{"formula": "InGaNAs", "sg": "R3m", "case": "(11-20) surface, 5.4 Å film", "xc": "PBEsol", "remark": "doubtful: the gap is so narrow that the bands may be crossed or inverted", "calculated smallest direct gap [eV]": 0.340}